Computed values

## reduced-density amorphous InGaZnO4 (ρ = 5.53 g cm⁻³), O atom (neighbours In at 2.05 Å (which has 4 O), In at 2.21 Å (5 O), In at 2.22 Å (5 O); 3.24 Å from the defect) at an O vacancy (charge +1; the missing O was bonded to 1 In, 1 Ga and 1 Zn; nearest metals Ga at 1.9 Å, In at 2.1 Å, Zn at 2.7 Å, Zn at 2.8 Å and Zn at 3.4 Å)
HSE06 on r2SCAN geometries results
remark: a learned potential made the glass; it may ionize in a larger cell; this form is never the stable one in HSE06
l = 0 component of the spin population in the atom's PAW augmentation sphere: 0.005 electrons
p component of the local spin magnetization in the PAW sphere: 0.053 electrons

## amorphous Ga2O3, O atom (neighbours Ga at 1.85 Å (which has 4 O), Ga at 1.88 Å (5 O), Ga at 1.93 Å (3 O); 3.13 Å from the defect) at an O vacancy holding one H (charge 0; as H on metal; the missing O was bonded to 3 Ga; nearest metals Ga at 1.8 Å, Ga at 2.2 Å, Ga at 2.2 Å, Ga at 3.0 Å and Ga at 3.2 Å)
HSE06 on r2SCAN geometries results
remark: a learned potential made the glass; this form is never the stable one in HSE06
l = 0 component of the spin population in the atom's PAW augmentation sphere: 0.011 electrons
p component of the local spin magnetization in the PAW sphere: 0.062 electrons

## amorphous Ga-Zn-O with Ga:Zn = 1:1, H atom (neighbours Zn at 1.69 Å (which has 3 O), Zn at 1.69 Å (3 O); nearest O at 2.68 and 2.79 Å) at an O vacancy holding one H (charge 0; as H on metal; the missing O was bonded to 2 Ga and 2 Zn; nearest metals Zn at 1.9 Å, Zn at 2.0 Å, Ga at 2.4 Å, Ga at 2.4 Å and Zn at 3.1 Å)
DFT (r2SCAN) results
remark: a learned potential made the glass; this form is never the stable one in HSE06
l = 0 component of the spin population in the atom's PAW augmentation sphere: 0.003 electrons

## amorphous In-Ga-O with In:Ga = 1:1, O atom (neighbours Ga at 1.84 Å (which has 3 O), Ga at 1.88 Å (4 O), In at 2.10 Å (5 O); 3.09 Å from the defect) at an O vacancy (charge +1; the missing O was bonded to 3 Ga; nearest metals Ga at 1.8 Å, Ga at 2.5 Å, Ga at 2.7 Å, In at 3.0 Å and Ga at 3.3 Å)
HSE06 on r2SCAN geometries results
remark: a learned potential made the glass; it may ionize in a larger cell; this form is never the stable one in HSE06
l = 0 component of the spin population in the atom's PAW augmentation sphere: 0.010 electrons
p component of the local spin magnetization in the PAW sphere: 0.032 electrons

## amorphous In-Ga-O with In:Ga = 1:2, O atom (neighbours Ga at 1.82 Å (which has 3 O), Ga at 1.90 Å (6 O), In at 2.16 Å (6 O); 3.12 Å from the defect) at an O vacancy (charge +1; the missing O was bonded to 2 In and 2 Ga; nearest metals Ga at 1.7 Å, In at 2.0 Å, In at 2.4 Å, Ga at 2.5 Å and Ga at 3.4 Å)
HSE06 on r2SCAN geometries results
remark: a learned potential made the glass; this form is never the stable one in HSE06
l = 0 component of the spin population in the atom's PAW augmentation sphere: 0.003 electrons
p component of the local spin magnetization in the PAW sphere: 0.043 electrons

## amorphous phase of In-Ga-Zn-O with 2:3:1 cation stoichiometry, In atom (neighbours O at 2.11, 2.11, 2.13, 2.21, 2.24 and 2.39 Å; nearest metal Ga at 2.87 Å; 4.83 Å from the defect) at an O vacancy (charge +1; the missing O was bonded to 2 In and 2 Ga; nearest metals In at 2.0 Å, In at 2.4 Å, Ga at 2.4 Å, Ga at 2.7 Å and Zn at 3.1 Å)
LAK on r2SCAN geometries results
remark: a learned potential made the glass; it may ionize in a larger cell; this form is never the stable one in HSE06
l = 0 component of the spin population in the atom's PAW augmentation sphere: 0.003 electrons
p component of the local spin magnetization in the PAW sphere: 0.001 electrons
atomic d spin population ρ_d within the PAW radius: 0.000 electrons